Compound; System; Theory; Remark; Result
Pt(111)/w-Al0.67Sc0.33N(0001)/Pt(111) capacitor in short circuit; 8 cation planes thick, ordered alloy with zigzag chains of the rarer cation, fcc Pt strained to fit the film, abrupt single-domain model, with Si in place of all the outermost cations at its top interface, polarized away from the top interface, at the interface that the polarization points away from; r2SCAN+rVV10; "not checked against measurements; the film reconstructed here"; "interlayer spacing between the last cation layer of the film and the first electrode layer 2.54 angstrom; buckling of the interfacial electrode plane 0.26 angstrom; total Bader charge in the interface-side half of the electrode slab -2.54 e/nm²; average atoms-in-molecules (AIM) charge q(N) of the film's outermost nitrogen -2.10 e; height of the film's outermost N atom relative to its last cation plane 0.30 angstrom"
short-circuited V(110)/ZrO2(001)/V(110) capacitor with a polar Pca2_1 film; 8 cation planes thick, bcc V strained to fit the film, abrupt single-domain model, polarization counted from cubic fluorite, at the interface that the polarization points toward; r2SCAN+rVV10; "not checked against measurements; the film reconstructed here"; "interlayer spacing between the last cation layer of the film and the first electrode layer 2.48 angstrom; buckling of the interfacial electrode plane 0.35 angstrom; total Bader charge in the interface-side half of the electrode slab 3.74 e/nm²; average atoms-in-molecules (AIM) charge q(O) of the film's outermost oxygen -1.36 e; height of the film's outermost O atom relative to its last cation plane 1.17 angstrom"
(0001) slab of AlN in the wurtzite structure between the SrO faces of shorted SrIrO3(001) electrodes; 8 cation planes thick, cubic perovskite SrIrO3 strained to fit the film, abrupt single-domain model, at the interface that the polarization points away from; r2SCAN+rVV10; "not checked against measurements; an electrode reconstructed"; "interlayer spacing between the last cation layer of the film and the first electrode layer 2.96 angstrom; buckling of the interfacial electrode plane 0.54 angstrom; total Bader charge in the interface-side half of the electrode slab 3.68 e/nm²; average atoms-in-molecules (AIM) charge q(N) of the film's outermost nitrogen -2.20 e; height of the film's outermost N atom relative to its last cation plane 0.58 angstrom"
TiN/o-ZrO2/TiN stack in short circuit ((001)-oriented Pca2_1 film, Ti-terminated (111) electrodes); 8 cation planes thick, rock-salt TiN strained to fit the film, abrupt single-domain model, polarization counted from cubic fluorite, at the interface that the polarization points toward; r2SCAN+rVV10; "not checked against measurements; the film reconstructed here"; "interlayer spacing between the last cation layer of the film and the first electrode layer 2.60 angstrom; buckling of the interfacial electrode plane 0.28 angstrom; total Bader charge in the interface-side half of the electrode slab 5.74 e/nm²; average atoms-in-molecules (AIM) charge q(O) of the film's outermost oxygen -1.42 e; height of the film's outermost O atom relative to its last cation plane 1.52 angstrom"